Calculated properties

Within optB88-vdW//rev-vdW-DF2, the reaction Al(CH3)F2* → AlF2* + CH3* on Al-terminated RuAl(100) (remark: the same calculation in rev-vdW-DF2 missed its lab check) is found to have an Ea from the adsorbed reactant of 1.46 eV and a transition-state energy relative to the gas-phase reactant of -1.03 eV.